A (110) slab of roquesite (copper indium sulfide) (d_slab = 5.9 Å) was studied in DFT (PBE), where its VBM depth below vacuum equals 5.23 eV. When CuInS2 (I-42d) is measured, the ionisation energy is 5.05 eV.
A freestanding sheet of PbGe3S4 was studied in DFT-LDA (remark: doubtful), where its VBM depth below vacuum equals 4.13 eV.
Within DFT-LDA, a (11-20) slab of rhombohedral YSc2AlN4 (R3m, no. 160) (d_slab = 8.0 Å) is found to have a VBM depth below vacuum of 3.94 eV.
Within DFT (PBEsol), a (010) slab of monoclinic ordered In0.25Ga0.25Al0.5Sb (Cm, no. 8) (d_slab = 4.4 Å) is found to have a VBM depth below vacuum of 4.98 eV.
Within DFT (PBEsol), a (100) slab of orthorhombic Ga3PAsSb (Imm2, no. 44) (d_slab = 8.2 Å) is found to have a VBM depth below vacuum of 4.62 eV.
Within HSE06@PBE, a freestanding sheet of BiSbSeTe2 is found to have a VBM depth below vacuum of 5.43 eV.
A (010) slab of monoclinic ordered GeS0.2Se0.4Te0.4 (Cm, no. 8) (d_slab = 6.0 Å) was studied in DFT (PBEsol) (remark: doubtful: the cell's symmetry or starting geometry may have kept it from a lower structure), where its VBM depth below vacuum equals 4.84 eV.
A (110) slab of tetragonal YScN2 (P4/mmm, no. 123) (d_slab = 11.7 Å) was studied in DFT (PBE), where its VBM depth below vacuum equals 3.17 eV.
Within HSE06 hybrid DFT, a freestanding sheet of monoclinic ordered W0.5Mo0.5S2 (C2/m, no. 12) (thickness 1 layer) is found to have a VBM depth below vacuum of 6.23 eV.
A (110) slab of rock-salt scandium nitride (Fm-3m, no. 225) (d_slab = 9.6 Å) was studied in DFT-LDA, where its VBM depth below vacuum equals 3.77 eV.
The (010) surface of InGaAl2P4 (Cm) (7.9 Å film) was studied in LAK, where its VBM depth below vacuum equals 5.96 eV.
A freestanding sheet of Ge3Si3P4As2 was studied in DFT (PBE) (remark: doubtful), where its VBM depth below vacuum equals 5.48 eV.